At the PBEsol ΔSCF on r2SCAN+rVV10 geometries level, a surface Cu atom (bonded to H and 9 Cu, and to O of the adsorbate; 0.2 Å above the adsorbate-free surface's top heavy atom) beside the adsorbed product of the step OH* → O* + H* (earlier: OH is adsorbed alone) on bare Cu(111) (coverage 1.14 per nm²) (remark: the product may have lower forms) shows an E_B(Cu 2p3/2) (E_F = 0, calibrated to one experimental line) of 932.53 eV and a Cu 2p3/2 chemical shift referenced to the substrate's own Cu 2p3/2 line of -0.28 eV.